DFT results

r²SCAN+rVV10 predicts that trigonal NaHgInCl₆ in P-31c, no. 163 has an In–Cl nearest-neighbor distance of 2.53 Å, a Hg–Cl nearest-neighbor distance of 2.67 Å and a Na–Cl nearest-neighbor distance of 2.80 Å.
r²SCAN predicts that monoclinic Rb₂CaCeO₄ in P2/m, no. 10 has a Ce–O nearest-neighbor distance of 2.20 Å, a Ca–O nearest-neighbor distance of 2.40 Å and a Rb–O nearest-neighbor distance of 2.85 Å.
r²SCAN gives monoclinic CsLaW₂O₈ in C2/c, no. 15 a W–O nearest-neighbor distance of 1.77 Å, a La–O nearest-neighbor distance of 2.45 Å and a Cs–O nearest-neighbor distance of 3.02 Å.
r²SCAN predicts that orthorhombic AcCdSi in Imma, no. 74 has a nearest-neighbour Si–Si distance of 2.43 Å, a Cd–Si nearest-neighbor distance of 2.69 Å and an Ac–Si nearest-neighbor distance of 3.36 Å.
r²SCAN predicts that MgZrPd2Zn2 in P-3m1 has a Pd–Zn nearest-neighbor distance of 2.53 Å, a Mg–Pd nearest-neighbor distance of 2.90 Å and a Zr–Zn nearest-neighbor distance of 2.97 Å.
r²SCAN predicts that ZnIn4Ga in I422 has a Zn–Ga nearest-neighbor distance of 2.78 Å and a Zn–In nearest-neighbor distance of 3.00 Å.
r²SCAN predicts that orthorhombic Pd₅Au₆In in Cmmm, no. 65 has a Pd–Au nearest-neighbor distance of 2.79 Å and a Pd–In nearest-neighbor distance of 2.86 Å.
r²SCAN+U predicts that orthorhombic LaPu₂F₁₁ in Ibam, no. 72 has a Pu–F nearest-neighbor distance of 2.19 Å and a La–F nearest-neighbor distance of 2.42 Å.
r²SCAN+U predicts that monoclinic Ba₂CaAg₂CuF₁₄ in C2/c, no. 15 has a Cu–F nearest-neighbor distance of 1.88 Å, an Ag–F nearest-neighbor distance of 2.05 Å, a Ca–F nearest-neighbor distance of 2.29 Å and a Ba–F nearest-neighbor distance of 2.61 Å.
r²SCAN+rVV10 predicts that monoclinic NiZr₂Te₄ in Cm, no. 8 has a Ni–Te nearest-neighbor distance of 2.43 Å and a Zr–Te nearest-neighbor distance of 2.84 Å.
r²SCAN predicts that tetragonal La₂Nb₂O₅S₂ in I4/mmm, no. 139 has a Nb–O nearest-neighbor distance of 1.89 Å, a La–O nearest-neighbor distance of 2.58 Å and a Nb–S nearest-neighbor distance of 2.72 Å.
r²SCAN gives FeIr4Al3 in P4/mmm an Ir–Al nearest-neighbor distance of 2.59 Å and a Fe–Ir nearest-neighbor distance of 2.60 Å.
r²SCAN gives HoNiSn in P-62m a Ni–Sn nearest-neighbor distance of 2.68 Å and a Ho–Ni nearest-neighbor distance of 2.92 Å.
r²SCAN gives cubic FeCoNiZn in F-43m, no. 216 a Co–Zn nearest-neighbor distance of 2.46 Å, a Fe–Co nearest-neighbor distance of 2.46 Å and a Fe–Ni nearest-neighbor distance of 2.46 Å.
r²SCAN predicts that tetragonal Ti₂Ru₅GeB₂ in P4/mbm, no. 127 has a Ru–B nearest-neighbor distance of 2.16 Å, a Ru–Ge nearest-neighbor distance of 2.53 Å and a Ti–B nearest-neighbor distance of 2.60 Å.
r²SCAN gives Ti2NbAlB8 in P6/mmm a nearest-neighbour B–B distance of 1.75 Å, a Ti–B nearest-neighbor distance of 2.34 Å, an Al–B nearest-neighbor distance of 2.38 Å and a Nb–B nearest-neighbor distance of 2.44 Å.
r²SCAN predicts that cubic Tl₃NpO₆ in Fm-3m, no. 225 has a Np–O nearest-neighbor distance of 2.01 Å and a Tl–O nearest-neighbor distance of 2.28 Å.
r²SCAN+rVV10 predicts that Cs2KSnSb2 in Ibam has a Sn–Sb nearest-neighbor distance of 3.01 Å, a K–Sb nearest-neighbor distance of 3.47 Å and a Cs–Sb nearest-neighbor distance of 3.85 Å.
r²SCAN predicts that tetragonal Y₂Au₃Al₄Ge in P-4m2, no. 115 has an Au–Al nearest-neighbor distance of 2.42 Å, an Al–Ge nearest-neighbor distance of 2.58 Å and an Y–Al nearest-neighbor distance of 3.25 Å.
r²SCAN+rVV10 gives monoclinic Ba₂GaBiO in P2₁/m, no. 11 a Ga–O nearest-neighbor distance of 1.90 Å, a Ba–O nearest-neighbor distance of 2.51 Å and a Ga–Bi nearest-neighbor distance of 3.00 Å.
r²SCAN predicts that cubic UNpNiOs in F-43m, no. 216 has a Np–Ni nearest-neighbor distance of 2.76 Å, a U–Np nearest-neighbor distance of 2.76 Å and a U–Os nearest-neighbor distance of 2.76 Å.
r²SCAN predicts that Ba4AgBi in C2/c has a Ba–Ag nearest-neighbor distance of 3.33 Å and a Ba–Bi nearest-neighbor distance of 3.63 Å.
r²SCAN gives tetragonal Sr₂Zn₃In₄Ga in P-4m2, no. 115 a Zn–In nearest-neighbor distance of 2.64 Å, an In–Ga nearest-neighbor distance of 2.76 Å and a Sr–In nearest-neighbor distance of 3.46 Å.
r²SCAN predicts that Au4In2AlSn3 in P3m1 has an Au–In nearest-neighbor distance of 2.68 Å, an Au–Al nearest-neighbor distance of 2.69 Å and an Au–Sn nearest-neighbor distance of 2.78 Å.
r²SCAN predicts that monoclinic Cu(SeO₂)₂(AsF₆)₂ in C2, no. 5 has a Se–O nearest-neighbor distance of 1.59 Å, an As–F nearest-neighbor distance of 1.71 Å and a Cu–O nearest-neighbor distance of 1.90 Å.
r²SCAN predicts that tetragonal Ti₂CuBi₃ in P-4m2, no. 115 has a Cu–Bi nearest-neighbor distance of 2.77 Å and a Ti–Bi nearest-neighbor distance of 2.92 Å.
r²SCAN+rVV10 predicts that rhombohedral Ba₃LuCrS₆ in R-3c, no. 167 has a Cr–S nearest-neighbor distance of 2.46 Å, a Lu–S nearest-neighbor distance of 2.67 Å and a Ba–S nearest-neighbor distance of 3.16 Å.
r²SCAN+rVV10 predicts that monoclinic RbKSiS₃ in C2/m, no. 12 has a Si–S nearest-neighbor distance of 2.07 Å, a K–S nearest-neighbor distance of 3.13 Å and a Rb–S nearest-neighbor distance of 3.32 Å.
r²SCAN predicts that orthorhombic Sr₆Ag₂Al in Fmmm, no. 69 has a Sr–Ag nearest-neighbor distance of 3.32 Å and a Sr–Al nearest-neighbor distance of 3.41 Å.
r²SCAN gives Hf2TiSi2 in P4/mbm a nearest-neighbour Si–Si distance of 2.43 Å, a Hf–Si nearest-neighbor distance of 2.67 Å and a Ti–Si nearest-neighbor distance of 2.68 Å.
r²SCAN gives orthorhombic CaEuAuN in Cmcm, no. 63 a Ca–N nearest-neighbor distance of 2.44 Å, a Eu–N nearest-neighbor distance of 2.45 Å and a nearest-neighbour Au–Au distance of 2.96 Å.
r²SCAN+rVV10 predicts that tetragonal CuInBr₄ in P-42c, no. 112 has a Cu–Br nearest-neighbor distance of 2.43 Å and an In–Br nearest-neighbor distance of 2.54 Å.